DFT results

Calculations on the reaction [C5H7O2]* + HfCl4 → Cl* + [C5H7O2]HfCl3* at a full inhibitor layer of acetylacetone (enol) (bound by Hacac + OH* → C5H7O2* + H2O; 3.6 per nm²) on amorphous Al2O3 with 7.2 OH per nm² (1.11 nm² cell, gas at 10 Pa) with transition-state theory on r2SCAN+rVV10 (remark: not checked against measurements; an unconfirmed saddle; one patch of a glass that a learned potential made; the slab has a lower form; with estimated vibrations) yield an Arrhenius activation energy for reaction from the adsorbed state (250 °C) of 1.40 eV, a log₁₀ of the Arrhenius prefactor for the surface reaction starting from the adsorbed state, in s⁻¹, at 250 °C of 13.1, a log10 of the first-order rate constant for reaction of the adsorbed species, in s⁻¹, at 250 °C of -0.4 and a log10 γ (γ = reaction probability per collision) at 250 °C of -2.8.
Calculations on the reaction Ru(C6H6)(chd) → Ru(C6H6)* + chd (with further changes of bonds; Ru(C6H6)(chd) = (benzene)(1,3-cyclohexadiene)ruthenium) on amorphous SiO2 surface with an OH density of 4.1 nm⁻² (1.45 nm² surface unit cell, gas-phase pressure of 10 Pa) with transition-state theory on rev-vdW-DF2//r2SCAN+rVV10 (remark: this method missed its lab check on sticking probabilities; a lower path may exist; one patch of a glass that a learned potential made; other bonds change too; the products lie above the transition state; the slab has a lower form) yield an Arrhenius activation energy for reaction from the adsorbed state (250 °C) of 1.52 eV, a log10 of the first-order rate constant for reaction of the adsorbed species, in s⁻¹, at 250 °C of -1.8 and a log10 γ (γ = reaction probability per collision) at 250 °C of -11.8.